{"formula": "Co₃Pd", "sg": "P6₃/mmc, #194", "case": "transition: Curie", "xc": "r²SCAN linear response", "mean-field Curie temperature by linear response [K]": 2555, "Curie-Weiss temperature by linear response [K]": 2555}
{"formula": "FeCo₄Ga", "sg": "C2/m, #12", "case": "transition: Curie", "xc": "r²SCAN linear response", "mean-field Curie temperature by linear response [K]": 2292, "Curie-Weiss temperature by linear response [K]": 2251, "magnon bandwidth by linear response [meV]": 1222, "spin-wave stiffness by linear response [meV Å²]": 577}
{"formula": "Fe8Ga", "sg": "R-3", "case": "transition: Curie", "xc": "r²SCAN linear response", "mean-field Curie temperature by linear response [K]": 2058, "Curie-Weiss temperature by linear response [K]": 2055, "magnon bandwidth by linear response [meV]": 754, "spin-wave stiffness by linear response [meV Å²]": 418}